Computed values

compound; space group; case; theory; remark; result
Pca2₁ ZrO2 with 6.25% C on the cation sites; -; stress-free, one quasi-random Zr30C2O64 cell, uniform polarization reversal with oxygen crossing the cation planes, through Pbcm; r²SCAN; not checked against measurements; "barrier height for polarization switching 199.9 meV per formula unit; E_reversed − E_initial (dopants fixed in place) 0.1 meV per formula unit; Ps = ΔP/2 along the c axis 71.9 μC/cm²"
bare TiN(100); -; "reaction [C6H5S]* + Ru(tmm)(CO)3 → [C6H5S]Ru(tmm)(CO)2* + CO (Ru(tmm)(CO)3 = tricarbonyl(trimethylenemethane)ruthenium) at a full inhibitor layer of benzenethiol (bound by PhSH → C6H5S* + ½ H2; 2.8 per nm²), 1.78 nm² cell, gas at 10 Pa"; transition-state theory on r²SCAN+rVV10; "not checked against measurements; the separated products may be too high; with estimated vibrations"; "Arrhenius activation energy for desorption of the gaseous product at 250 °C 0.77 eV; log10 A (s⁻¹) for desorption of the gaseous product at 250 °C 15.8; log10 of the rate coefficient for desorption of the gaseous product in s⁻¹ at 250 °C 8.3"
clean Ru(0001); -; "reaction [C6H5N]H* + Ru(EtCp)(NC4H4) → [C6H5N]Ru(NC4H4)* + EtCpH (Ru(EtCp)(NC4H4) = (ethylcyclopentadienyl)(pyrrolyl)ruthenium) at a full inhibitor layer of aniline (bound by aniline → C6H6N* + ½ H2; 1.9 per nm²), 1.57 nm² cell"; r²SCAN+rVV10; other bonds change too; "transition-state Bader charge of the reacting N atom -1.08 e; transition-state Bader charge of the reacting H atom 0.29 e; transition-state Bader charge of the reacting Ru atom 0.60 e; transition-state Bader charge of the reacting C atom -0.15 e"
gaseous ZrH4; -; name: zirconium tetrahydride; ωB97X-D3(BJ); -; "Hirshfeld charge on Zr 0.73 e; Hirshfeld atomic charge of each H -0.18 e"
gallium-doped wurtzite Al0.67Sc0.33N (8.33% of cation sites); -; (0001) film at 0% biaxial strain, one quasi-random Al28Sc16Ga4N48 cell; r²SCAN+rVV10; -; "effective coordination number of N 3.8; mean bond length at N sites 1.951 Å"
O interstitial in low-density amorphous InGaZnO4 (5.53 g/cm³); -; at a site where it rests at charge 0 as a peroxide ion, with O bonded to Zn at 2.00 Å, In at 2.12 Å, Zn at 2.35 Å, In at 2.64 Å, and O bonded to In at 2.09 Å; r²SCAN; "a learned potential made the glass; not checked against measurements, and a related check on crystals missed; the RPA puts such levels lower in energy; one site in one model"; transition level (0/2-) below Ec 1.33 eV
single Pd adatom on a pseudomorphic Pd monolayer on Mo(110); -; -; RPBE; "the same calculation in r2SCAN+rVV10 missed its lab check on metal adatoms; the added element's arrangement is assumed"; energy of adsorption from the free atom (negative for stable adsorption) -2.302 eV
cyclo-CH(SiH3)CHCHCHCH adsorbed on the Co/Si-terminated CoSi(100) surface; -; -; detailed balance with unit sticking on r²SCAN+rVV10//rev-vdW-DF2; "the same calculation in rev-vdW-DF2 missed its lab check on binding energies; some starts fell apart, so it may be short-lived; the slab's lower magnetic state isn't used"; "common logarithm of the desorption rate coefficient k_des in s⁻¹ at 200 °C -6.9; common logarithm of the desorption rate coefficient k_des in s⁻¹ at 300 °C -2.5; common logarithm of the desorption rate coefficient k_des in s⁻¹ at 400 °C 0.6"
wurtzite AlN with In on 16.7% of the cation sites; -; (0001) film at -3% biaxial strain, one quasi-random Al40In8N48 cell; HSE06 on r²SCAN+rVV10 geometries; this method missed its lab check; computed bandgap energy (counting any defect levels) 4.28 eV
β-silicon nitride; -; Ga incorporated on the Si sublattice (Ga_Si), charge -1, no free-carrier scattering, 1e20 defects/cm³; r²SCAN + T-matrix and Boltzmann transport; "this method missed its lab check on dopants that give free carriers; the defect's scattering is probably a little low; this method makes the pure crystal's conductivity far too high"; "average phonon-defect relaxation rate 1/τ at 2 THz, force-constant change only 0.18 ns⁻¹; average phonon-defect relaxation rate 1/τ at 3 THz, force-constant change only 2.5 ns⁻¹; average phonon-defect relaxation rate 1/τ at 4 THz, force-constant change only 4.0 ns⁻¹; average phonon-defect relaxation rate 1/τ at 6 THz, force-constant change only 30 ns⁻¹; average phonon-defect relaxation rate 1/τ at 8 THz, force-constant change only 90 ns⁻¹; average phonon-defect relaxation rate 1/τ at 12 THz, force-constant change only 86 ns⁻¹"
In-Ga-Zn oxide (amorphous, 4:2:3 metal atomic ratio); -; "In atom (bonded to 5 O; 3.03 Å from the defect) at an O vacancy (charge +2; the missing O was bonded to 2 In, 1 Ga and 1 Zn; nearest metals Ga at 2.1 Å, In at 2.4 Å, In at 2.5 Å, Zn at 2.7 Å and In at 3.0 Å)"; LAK on r²SCAN geometries; "such values missed their lab check, which had only other elements; a learned potential made the glass"; ¹¹⁵In quadrupole coupling C_Q (eQV_zz/h) -286 MHz
thermal ALD of Mo3Si on Si-terminated Mo3Si(110) from MoH2Cp2, then Si3H8; -; doses: 10 Pa for 2 s then 100 Pa for 10 s, with 5 s purges; a mean-field microkinetic model on rev-vdW-DF2 (worse than guessing on published processes); "this model missed its lab check; growth from the precursor alone may be false; the model has no sink for the precursor's carbon, so any that stays limits growth; no growth of Mo3Si, with solid SiC favoured; that may be false, as this functional puts deposition too far uphill"; "net Mo deposition per ALD cycle at 100 °C 0.00 atoms/nm²; net Si deposition per ALD cycle at 100 °C 0.00 atoms/nm²"
initially bare Cu(100), after adsorbing 3.9 H per nm²; -; 1.01 nm² cell; r²SCAN+rVV10; -; "Q_Bader (mean, before modification) of surface Cu that ends up bonded to 1 added H -0.02 e; avg. Bader partial charge, surface Cu carrying 1 added H, after modification 0.06 e; mean interatomic distance, prior to modification, along the Cu–Cu back bonds that stay intact, for surface Cu binding 1 added H 2.499 Å; final mean length of surviving Cu–Cu back bonds at surface Cu coordinated by 1 added H 2.512 Å"
wurtzite aluminum nitride; P63mc, #186; N-on-Al antisite (N_Al), charge -1, spin 1/2, about Cs symmetry, nucleus: N with 1 N at 1.45 Å and 3 Al at 1.92 to 2.06 Å, 1.45 Å from the atom with the most spin, mean of 2 alike; r²SCAN on HSE06 geometries; in a test radical the isotropic part was over 25% off the all-electron value; "isotropic ¹⁴N hfcc 6.08 MHz; ¹⁴N dipolar HFCC A_dip (A∥ = A_iso + 2A_dip) 5.94 MHz"
freestanding ZrO2 membrane with (100) faces and 6 cation layers, derived from the monoclinic P21/c polymorph; -; with 1 × (O added as a peroxide) on each face per 28 Å² cell; r²SCAN+rVV10; "not checked against measurements; rough"; E(triplet) − E(singlet) 4.0 eV
clean NiAl(110); -; "surface Ni atom (bonded to 6 Al and 4 Ni, and to C of the adsorbate; 0.1 Å below the adsorbate-free surface's top heavy atom; one of 2 alike) beside reacted hexafluorobutadiene (split into 2 × F (on Al) and C4F4 (on Al and Ni)), coverage 1.08 per nm²"; r²SCAN+rVV10; other products may be lower; "shortest Ni–Al bond length 2.45 Å; longest Ni-Al bond distance 2.52 Å; Ni-Ni bond length (min) 2.79 Å; maximum bond distance r_max(Ni–Ni) 2.97 Å; interatomic distance of the Ni-C bond (substrate to adsorbate) 2.03 Å"